Simulation summary

* Pt3LiPd (P2/m, #10): SCAN (remark: doubtful: it includes the strain energy of another functional's geometry) formation energy -0.4 eV/atom
* sphalerite-type cadmium(II) telluride: DFT-PBEsol lattice constant a 6.493 Å, density 5.824 g/cm³, mean distance to the nearest neighbour 2.812 Å, shortest distance from Cd to its first shell of neighbours 2.812 Å, longest distance from Cd to its first shell of neighbours 2.812 Å [expt.: a = 6.481 Å (zincblende, 298 K), density = 5.849 g/cm³]
* LaTiNO2 (I2_12_12_1, #24): optB88-vdW (remark: doubtful: it includes the strain energy of another functional's geometry) formation energy -3.0 eV/atom
* K3Li3PAs (R3m, #160): DFT-PBE electron effective mass 0.20 m_e